wurtzite GaN [P63mc, #186], Ta incorporated on the Ga sublattice (Ta_Ga), charge +1, spin 1/2, about Cs symmetry, nucleus: Ga with 4 N at 1.94 to 1.98 Å, 3.28 Å from the atom with the most spin, mean of 2 alike; r²SCAN on HSE06 geometries; e²qQ/h for ⁶⁹Ga 11.7 MHz; spin density integrated over the atom's Voronoi cell 0.008 electrons
monoclinic Ga2O3, Sr incorporated on the Ga sublattice (Sr_Ga), charge 0, spin 1/2, on the Ga site with 6 O at a mean 2.00 Å, about C1 symmetry, nucleus: Ga with 4 O at 1.82 to 1.86 Å, 2.92 Å from the atom with the most spin; PBEsol on HSE06 geometries (remark: a lower, rearranged state exists); e²qQ/h for ⁶⁹Ga 12.8 MHz; spin density integrated over the atom's Voronoi cell -0.003 electrons